{"formula": "(30-32)[1-210] symmetrical tilt boundary in hexagonal close-packed titanium", "xc": "r2SCAN", "remark": "may depend on the cell's size", "minimum Ti–Ti separation [Å]": 2.61}